Task: estimate the GGA-PBEsol result for Ni$_{3}$TeO$_{6}$ (nickel orthotellurate) (R3, no. 146) (remark: doubtful: the gap is so narrow that the bands may be inverted).
Answer: directionally averaged hole effective mass (harmonic mean) 2.537 m_e

Task: estimate the PET-OMat-S (machine-learned potential) result for AlIn$_{6}$N$_{5}$As$_{2}$ (R3m, no. 160).
Answer: B$_{0}$ 88 GPa